Calculations on the aqueous cleavage of the Sc-O bond of Sc(OH)F(H2O)-OSc(OH)2(H2O) (a cluster model of Sc2O3) by HF2⁻ (3 further explicit waters, etchant at 1 mol/L, a path on which the metal first binds the new group) with ωB97M-V/SMD//B3LYP-D4 (remark: this method missed its lab check; includes the metal's uptake of water; the metal may hold too few waters; forms with a further bridge, which can be much lower, were left out) yield a reactant complex (RC) electronic energy relative to infinitely separated reactants of -172.6 kJ/mol, a TS2 electronic energy referenced to the free reactants (Sc-F bond-forming step) of -196.5 kJ/mol and a ΔE(TS3) vs. separated reactants (2 H transfers) of -188.0 kJ/mol.
Calculations on H interstitial near the interface between HfO₂ and Ga-terminated GaAs(001) (2.5 Å into the GaAs from interface 2, the lower cation-terminated (001) face of GaAs against HfO2, bonded to 1 As at charge +1, bonded to 1 Ga at charge -1) with HSE06 (remark: one site in one model; this method missed its lab check; includes rebonding) yield a ΔQ (+1/-1) of 13.0 amu^½ Å.
With ωB97M-V//r2SCAN+rVV10, we obtain for the reaction Si* + H(Me2amd)(g) → Si(Me2amd)* + H* (on O) (Me2amd = N,N'-dimethylacetamidinate) at a top Si atom (originally bonded to 4 O) on amorphous SiO₂ presenting 1.4 free OH per nm² (periodic surface cell, 1.45 nm² in area) (remark: not checked against measurements; another Si also takes a fifth neighbour, which the equation doesn't show; one patch of a glass that a learned potential made; the site is in a strained three-membered ring; the surface is metastable, as it has a lower form) a reaction energy of the ligand's uptake of -1.84 eV.
Calculations on the gas-phase protolysis Ru(CH3)Cp(CO)2 + HBr → RuCpBr(CO)2 + CH4 with ωB97X-D3(BJ) yield a relative entropy ΔS of the singlet TS in step 2 of 2 at 298 K and 1 bar (separated reactants as zero) of -125.7 J/(mol K) and a ZPE(TS) − ΣZPE(separated reactants) for step 2 of 2 on the singlet path of 9.4 kJ/mol.
With r2SCAN+rVV10, we obtain for the etch step *InF + F2(g) → *InF-F + F (on 1 As), where F is shared with In (F2 splitting its F-F bond; once the site has reacted with 1 F2) on unpassivated InAs(110) surface (periodic surface cell, 1.57 nm² in area) a ZPVE correction to the adsorption energy before reaction of 0.02 eV and a ZPE(product) − ZPE(separated reactants) of 0.03 eV.
With collision theory for hard spheres 5 Å across, we obtain for the gas-phase reaction of Al(CH₃CH(CH₃)O)(CH₃)₂ with HBr to form Al(CH₃)₂Br and CH₃CH(CH₃)OH (remark: not checked against measurements; no saddle was found, and the real rate may be far lower) a decadic logarithm of an upper limit on the reaction rate constant in cm³ per molecule per second at 100 °C in the high-pressure limit of -9.5, a decadic logarithm of an upper limit on the reaction rate constant in cm³ per molecule per second at 200 °C in the high-pressure limit of -9.4, a decadic logarithm of an upper limit on the reaction rate constant in cm³ per molecule per second at 300 °C in the high-pressure limit of -9.4 and a decadic logarithm of an upper limit on the reaction rate constant in cm³ per molecule per second at 400 °C in the high-pressure limit of -9.4.
Calculations on interstitial H near the interface of amorphous Al2O3 on ZnO(11-20) (distance to interface 1 = 1.8 Å, in a-Al₂O₃, CN(O) = 1 at q = +1, CN(Al) = 1 at q = -1) with HISS (remark: one site in one model; not converged with the cell's size; the same calculation in HSE06 missed its lab check) yield a U_eff = E(q+1) + E(q−1) − 2E(q) at q = 0 of -3.98 eV.
With r²SCAN, we obtain for a complex of a N interstitial and the Cu vacancy in CuAl₂ (space group I4/mcm) (remark: not checked against measurements) an E_f − E_f,min for N sites, Cu-rich limit bounded by zero native defect formation energy of 1.08 eV, an E_f − E_f,min for N sites, Al-rich limit bounded by zero native defect formation energy of 0.19 eV and a relative formation energy of N (most stable site = 0) at chemical potentials midway between the two limits of 0.64 eV.